[DFT (r2SCAN)] Er5Si4 (space group Pnma, orthorhombic): unscreened plasma energy of free electrons = 1.75 eV, least unscreened plasma energy over polarisations = 1.29 eV, lowest plasmon = 15.19 eV, sunlight absorbed by an opaque piece = 52 %, daylight through a 10 nm film = 25 %, width of hyperbolic range = 0.00 eV
[DFT (r2SCAN)] LaPt3Sn (space group P4mm): elastic constant (C11) = 174 GPa, elastic constant (C12) = 82.1 GPa, elastic constant (C13) = 90.0 GPa, elastic constant (C33) = 186 GPa, elastic constant (C44) = 44.5 GPa, elastic constant (C66) = 53.5 GPa